Simulation summary

Calculations on the (11-1) surface of Ga2Ge2O7 [C2/c] with r²SCAN yield an ionization potential (IP) of 8.24 eV.

Calculations on indium gallium zinc oxide [No. 10] with r²SCAN yield an average surface energy of the equilibrium crystal shape of 0.76 J/m^2, a percentage area of the main crystallographic form in the equilibrium habit of 52 %, a flatness of the equilibrium crystal habit of 1.99, an elongation of the equilibrium morphology of 1.04, a particle sphericity from the Wulff construction of 0.78 and a ΔE_f (5 nm particle) of -1.804 eV atom⁻¹.